Compound	Symmetry	System	Method	Remark	Result
amorphous In-Ga-Zn oxide (In:Ga:Zn = 1:4:1)	-	Ga atom (bonded to 5 O at 1.85 to 2.12 Å), defect-free, quenched sample 2	LAK on r²SCAN geometries	such values missed their lab check; a learned potential made the glass	NQCC C_Q for Ga-71 11.0 MHz
wurtzite ZnO with Be on 8.33% of the cation sites	-	(0001) film at +1% biaxial strain, one quasi-random Zn44Be4O48 cell	r²SCAN+rVV10	-	effective coordination number of Zn 4.0; mean interatomic distance from Zn to its bonded neighbors 1.971 Å; effective coordination number of Be 4.0; mean interatomic distance from Be to its bonded neighbors 1.696 Å; effective coordination number of O 3.8; mean interatomic distance from O to its bonded neighbors 1.928 Å
bare Ru(10-10)	-	surface Ru atom (bonded to 12 Ru; 2.2 Å below the surface's top heavy atom; one of 8 alike)	r²SCAN ΔSCF on r²SCAN+rVV10 geometries	-	binding energy of the Ru 3d5/2 photoemission line (zero at the Fermi level, calibrated using one measured line) 280.14 eV; Ru 3d5/2 chemical shift referenced to the substrate's own Ru 3d5/2 line 0.15 eV; initial-state contribution to the substrate-referenced ruthenium 3d5/2 binding-energy shift 0.20 eV; Ru 3d5/2 XPS shift due to final-state effects, measured from the substrate's own peak -0.05 eV
GaN (P63mc) with O on 2.78% of the N sites (1.2×10²¹ cm⁻³)	-	periodic array of neutral dopants, at the undoped r2SCAN lattice, no spin-orbit coupling	TASK on r²SCAN geometries	not checked against measurements	rms electron–impurity matrix element times supercell volume at momentum transfer 0.61 Å⁻¹, 1.21 eV from the band edge 120 eV Å³
gas-phase reaction MoOF4 + Si(OCH3)(OSiH3)3 → MoO(OSi(OSiH3)3)F3 + CH3F	-	second reactant: a molecular model of a methoxy group; surface modeled: silica	PW6B95-D3(BJ)//ωB97X-D3(BJ)	not checked against measurements	enthalpic barrier at 298 K from infinitely separated reactants along the singlet reaction path 181.2 kJ/mol
Si3N4	P6_3/m, No. 176	β-Si3N4 structure, equibiaxial tensile strain in the (0001) plane, out-of-plane lattice relaxed	r2SCAN	-	initial slope of the equibiaxial stress–strain curve 594 GPa
Ag	Fm-3m, No. 225	freestanding (111) thin film (t = 1.19 nm), 5 monolayers	r2SCAN	not checked against measurements	formation energy per atom relative to the parent bulk crystal at 0 K 0.166 eV/atom; surface excess energy based on nominal area at 0 K 0.91 J m-2
AlI3* + CuCl* -> AlClI3* + Cu* on Al-terminated θ-CuAl2 (001)	-	-	RPBE//rev-vdW-DF2	further bonds break past the saddle; the top lies below the separated reactants or products	activation energy Ea (reference: reactants adsorbed separately) 0.35 eV
isolated ZnO(110) slab of 3 cation planes built from the B1 (Fm-3m) phase	-	pristine surface	LDA on r²SCAN+rVV10 geometries	not checked against measurements	energy of the crystal that it was cut from relative to the bulk wurtzite (P63mc) phase 216.6 meV per cation
one Li atom on suspended single-layer 1H-MoSe2 with a vacancy cluster of one Mo plus its six nearest-neighbour Se atoms	-	adatom at its adsorption site, supercell with 74 sheet atoms	HSE06+rVV10 on r²SCAN+rVV10 geometries	-	HOMO energy relative to the vacuum level on the atom's side -5.62 eV; LUMO energy relative to the vacuum level on the atom's side -5.16 eV
an isolated pair of neutral Be and Cu atoms	-	lowest electronic state found, spin-unrestricted	scalar-relativistic r²SCAN	-	expectation value of the total spin-squared operator S² at r = 1.4 Å 0.77; expectation value of the total spin-squared operator S² at r = 1.5 Å 0.77; expectation value of the total spin-squared operator S² at r = 1.6 Å 0.77; expectation value of the total spin-squared operator S² at r = 1.8 Å 0.77
Ruddlesden-Popper phase Ba3Ti2O7	-	(001) film at 0% biaxial strain, space group Fmm2, the ideal Ruddlesden-Popper cell's axes a ≤ b, single domain at 0 K and fixed strain	r²SCAN+rVV10 with PBEsol's Born charges and ε∞	this method missed its lab check; functionals disagree on how polar it is; the cell is polar, so this may be a frozen ferroelectric's response	relative permittivity normal to the film between −1 and +1 MV/cm 27.6; electric-field-induced polarisation normal to the film plane at 1 MV/cm 2.35 μC/cm²; electrostatic energy density stored at 1 MV/cm along the film normal 1.18 J/cm³
H_i in a-Ga-Zn-O (Ga:Zn = 5:1)	-	174-atom supercell, sample 3	HISS + transition-state theory with r²SCAN prefactors	a learned potential made the glass; the activation energy is too high, to judge by measurements	activation energy Ea for diffusion of the defect with charge +1 between 100 and 400 °C 1.43 eV; log10 of the diffusion pre-exponential factor D0 in cm²/s, charge state +1, 100 to 400 °C -1.4
bixbyite In2O3	Ia-3, No. 206	point defect Zn_{In}, charge 0, spin 1/2, on the In site with 6 O at a mean 2.19 Å, about C2 symmetry, nucleus: Zn with 6 O at 2.10 to 2.20 Å, part of the defect, 2.1 Å from the atom with the most spin	HSE06	a lower, rearranged state exists; the isotropic part lacks core polarization	zinc-67 hyperfine interaction along the principal axis of weakest coupling -40.5 MHz; middle ⁶⁷Zn A-tensor principal value (ordered by magnitude) -43.5 MHz; principal component of A(⁶⁷Zn) with the largest absolute value -50.3 MHz
the transition state of the gas-phase reaction Si(OCH3)3(CH2CH2CH3) + Si(NH2)4 → Si(NH2)3(NHSi(OCH3)2(CH2CH2CH3)) + CH3OH	-	singlet path; second reactant: a molecular model of an amino group; surface modeled: silicon nitride	ωB97X-D3(BJ)	-	absolute frequency of the imaginary mode 1127 cm-1; sum of Hirshfeld charges on the atoms of the first reactant -0.14 e
Ni adatom on Al/Ni-terminated D513 Ni2Al3(01-11)	-	bulk-truncated surface, most stable termination	RPBE + transition-state theory with r²SCAN vibrations	the same calculation in r2SCAN missed its lab check on pure metals' adatoms; a lower form of the defect may exist; this ideal face wouldn't be stable in equilibrium	log10 of the defect diffusion coefficient along [100] in cm²/s at 300 °C -11.1; log10 of the mass-transfer surface diffusivity δs·Ds in cm^3/s along [100] at 100 °C, stoichiometric composition -38.4; log10 of the mass-transfer surface diffusivity δs·Ds in cm^3/s along [100] at 300 °C, stoichiometric composition -28.4; log10 of the mass-transfer surface diffusivity δs·Ds in cm^3/s along [100] at 400 °C, stoichiometric composition -25.7
electron-impact ion-pair formation from gas-phase WF(OH) giving W(OH)⁺ and F⁻	-	-	B2GP-PLYP-D3(BJ)//ωB97X-D3(BJ)	not checked against measurements; a ground state's spin is unsure	thermodynamic threshold (T = 0 K) 10.42 eV
BN adsorbate on the Ni/Si-terminated NiSi(111) facet	-	-	RPBE//rev-vdW-DF2	the same calculation in rev-vdW-DF2 missed its lab check	formation energy relative to BH3(g), NH3(g) and H2(g) -0.56 eV
SiH(NMe2)3 adsorbed on bare β-Ga2O3(010)	-	coverage 0.73 per nm², intact	r²SCAN+rVV10	the surface is metastable, as it has a lower form; at best metastable, as a reacted form is lower in r2SCAN+rVV10	net atoms-in-molecules (Bader) charge on the adsorbate 0.38 e; adsorption-induced vacuum level shift -1.08 eV
reaction Ru(Me-amd)2(CO)2* → Ru(Me-amd)2(CO)* + CO* on Al-terminated RuAl(100)	-	Me-amd: N,N'-dimethylacetamidinate	rev-vdW-DF2	this method missed its lab check; DFT didn't follow the whole path	activation barrier relative to the adsorbed reactant 0.93 eV; transition-state level on the energy profile, with the gas-phase reactant as zero -1.26 eV
a single Rh adatom at an A step (with a square microfacet), with Sb in every second site of its edge, of Rh(111)	-	-	transition-state theory on r²SCAN+rVV10 with PBEsol's prefactor	this method missed its lab check on barriers; the adatom is metastable, as it's lower once it enters or rearranges the surface; the slab's magnetism may be an artefact; the added element's arrangement is assumed; only a scale, as the barrier is under 3 kT	Γ_hop per path on the terrace at 250 °C 1.6e+11 s⁻¹; Γ_hop per path on the terrace at 400 °C 2.8e+11 s⁻¹
SiGe (space group F-43m) doped with 3.7×10²⁰ cm⁻³ C occupying 1.56% of the Si sublattice	-	ordered alloy, periodically repeated neutral dopants, lattice constants fixed at the undoped r2SCAN values, no SOC	r2SCAN	not checked against measurements; other states lie between the host-like edges	calculated HOMO–LUMO gap of the doped supercell over the sampled k-points 0.619 eV
TaN(10-11) surface reaction HCO* → CH* + O* (ε phase, N-terminated slab)	-	-	r²SCAN+rVV10//rev-vdW-DF2	the same calculation in rev-vdW-DF2 missed its lab check	activation barrier relative to the adsorbed reactant 1.26 eV
clean TiN(100) surface	-	reaction Ru(chd)(CO)3 → Ru(chd)(CO)2* + CO* (Ru(chd)(CO)3 = tricarbonyl(1,3-cyclohexadiene)ruthenium), 1.16 nm² periodic slab, gas held at 10 Pa	transition-state theory on r²SCAN+rVV10	this method missed its lab check on sticking probabilities	Arrhenius activation energy of the reaction from the adsorbed state at 250 °C 0.66 eV; log10(A / s⁻¹) for the reaction from the adsorbed state at 250 °C 13.6; lg(k/s⁻¹) for the reaction starting from the adsorbed state, 250 °C 7.3; log10(k_−1/s⁻¹) for the reverse step at 250 °C 6.1; log10 of forward reaction events per site per second at 250 °C, disregarding the reverse reaction 4.1
AlRh	Pm-3m, No. 221	freestanding (100) thin film (t = 1.04 nm), atomic layers: 7, termination: Al on both faces	PBEsol on rescaled r²SCAN geometries	the relaxation wasn't fully converged; functionals differ widely on its moments	largest atomic moment, m_max 0.05 μ_B; lowest site magnetic moment (largest moment taken as positive) 0.00 μ_B; summed site magnetic moments Σm_i per 7-atom cell 0.16 μ_B
N_O defect in a-In-Zn-O (In/Zn = 1/1)	-	where the host O had bonds of 1.96 Å to Zn and 2.02 and 2.14 Å to In, Fermi level at the bottom of the conduction band, with respect to 1/2 N2 and 1/2 O2	DD-PBE0	a learned potential made the glass; not checked against measurements, and a related check on crystals missed; one site in one model	formation energy in charge state +1 5.36 eV; formation energy in charge state -1 4.15 eV
monoclinic (P21/c) HfO2 with In on 12.5% of the cation sites and Nb on 12.5% of the cation sites	-	stress-free, one quasi-random Hf24In4Nb4O64 cell	HSE06	not checked against measurements	mean high-frequency relative permittivity 4.42
alpha-quartz SiO2	P3_221, No. 154	(Vac_{Si}–Vac_{O}) defect complex, charge state 0	r2SCAN	such values missed their lab check; the pair came apart as it relaxed; the frozen core may make Si's shifts 10 to 20% too large	initial-state Si 2p core-level shift ΔEB with respect to the perfect crystal for the atom at 1.6 Å from the defect centre 0.62 eV; initial-state Si 2p core-level shift ΔEB with respect to the perfect crystal for the atom at 2.5 Å from the defect centre 0.66 eV; initial-state Si 2p core-level shift ΔEB with respect to the perfect crystal for the atom at 3.8 Å from the defect centre 0.56 eV; initial-state Si 2p core-level shift ΔEB with respect to the perfect crystal for the atom at 3.9 Å from the defect centre 0.32 eV; initial-state Si 2p core-level shift ΔEB with respect to the perfect crystal for the atom at 4.2 Å from the defect centre 0.56 eV; initial-state Si 2p core-level shift ΔEB with respect to the perfect crystal for the atom at 5.4 Å from the defect centre 0.53 eV
p(2×2)-O/Ir(111) (0.25 ML, fcc hollow)	-	Cl atom (in ClGe; bonded to Ge) of reacted GeCl4 (split into ClGe (on Ir) and 3 × Cl (on Ir)), at a coverage of 0.98/nm²	PBEsol ΔSCF on r²SCAN+rVV10 geometries	not checked against measurements; other products may be lower	Cl 2p3/2 binding energy shift relative to Cl bonded to Ge in gas-phase GeCl4 (work function of the adsorbate-free surface added) -2.43 eV
wurtzite CdS	P6_3mc, No. 186	point defect Ge_{S}	HSE06	-	nearest-neighbour Ge–Cd distance, charge state 0 2.59 Å; Ge displacement from the ideal lattice site, charge state 0 0.06 Å
gaseous BH2(OMe)	-	name: methoxyborane	PBE0-D3(BJ)//ωB97X-D3(BJ)	not checked against measurements	vertical ionization energy 11.14 eV; adiabatic ionization energy 10.10 eV
adsorbate-free Cu(111)	-	C atom (bonded to 2 H, N and C; one of 2 alike) of intact adsorbed ethylenediamine, at a coverage of 1.14/nm²	PBEsol ΔSCF on r²SCAN+rVV10 geometries	its lab check passed, but had no case like this; the hole is probably overscreened in this small cell	binding energy of the C 1s photoemission line (zero at the Fermi level, calibrated using one measured line) 286.70 eV